crystal, space group, case, method, remark, result
L12 SnPt3, -, "substitutional Mo impurity at the Sn site, on 1 of 8 sublattice sites", r2SCAN+rVV10, -, electronic DOS in a window of about ±0.4 eV centered on the Fermi energy 0.436 states/eV per atom; spin polarization ratio near the Fermi energy 19.36 %; M_tot per cell 1.879 Bohr magnetons; largest atomic spin magnetic moment 1.338 Bohr magnetons
Nb4MoTa19C12, "P3m1, No. 156", -, BEEF-vdW, -, electronic DOS in a window of about ±0.4 eV centered on the Fermi energy 0.323 states/eV per atom
Zn2Rh3Sb, "P-3m1, No. 164", -, WC, -, theoretical electronic band gap 0.00 eV
Zr3Rh2NiGa3, P-62m, -, LDA, doubtful: it includes the strain energy of another functional's geometry, formation energy -0.81 eV/atom
Al2Ga2Eu, "I4/mmm, No. 139", -, PET-OMat-S (machine-learned potential), -, volume per atom 20.4 A^3/atom
InPt2MgBa, "I-4m2, No. 119", "substitutional Ge impurity at the In site, on 1 of 5 sublattice sites", r2SCAN, -, a-axis lattice constant 4.415 Å; length of lattice vector c 11.83 Å; mean distance between the dopant and its 4 nearest neighbours 2.549 Å; lattice volume change on a per-atom basis -1.597 %
omega-phase Ti, -, "(10-11) surface, thickness t = 15.9 Å", r2SCAN, -, electronic DOS in a window of about ±0.2 eV centered on the Fermi energy 1.138 states/eV per atom
BN, "F-43m, No. 216", "substitutional C impurity at the N site, on 1 of 27 sublattice sites", BLYP, "doubtful: the moment doesn't fit the electron count, so bands are partly filled on this k-mesh", M_tot per cell 0.770 Bohr magnetons; largest atomic spin magnetic moment 0.110 Bohr magnetons
CuRh8, "I4/mmm, No. 139", "(100) surface, thickness t = 8.0 Å", r2SCAN, -, avg. NN distance rNN 2.559 Å; slab thickness d between the centres of the outermost atoms 6.496 Å; separation of the closest pair of atoms 2.531 Å
AgCNS, Pnnm, "Cu substituting for Ag, 1 in 8", PBEsol, -, substitutional energy -0.27 eV
ordered Sn0.5Ge0.125Si0.375, "Amm2, No. 38", "substitutional P impurity at the Ge site, on 1 of 4 sublattice sites", LDA, doubtful: it includes the strain energy of another functional's geometry, substitutional energy 0.20 eV
CuAgSr, "P-6m2, No. 187", "(11-20) surface, thickness t = 13.4 Å", mBEEF, -, work function φ 3.19 eV